{"formula": "face-centered cubic magnesium metal", "case": "neutral carbon interstitial, 27-atom supercell", "xc": "DFT (PBEsol)", "electronic density of states near the Fermi level (within about 0.4 eV) [states/eV per atom]": 0.419}
{"formula": "hexagonal pentatantalum trisilicide", "sg": "P6₃/mcm", "case": "neutral vacancy on the silicon sublattice, 32-atom supercell", "xc": "BLYP", "electronic density of states near the Fermi level (within about 0.4 eV) [states/eV per atom]": 0.639}